DFT results

When Ca$_4$Au$_2$S (space group P2$_1$/m) is calculated with MACE-MPA-0 (machine-learned potential), the E$_f$ is -0.9 eV per atom.